DFT results

LiPa2PuS4 in P2/m
functional: DFT-r2SCAN
Pa 6d orbital occupancy per atom: 2.8
Pa 5f orbital occupancy per atom: 1.7
occupied Pa 5f band center relative to the Fermi level: -1.23 eV
Pu 6d orbital occupancy per atom: 2.2
Pu 5f orbital occupancy per atom: 5.5
occupied Pu 5f band center relative to the Fermi level: -0.91 eV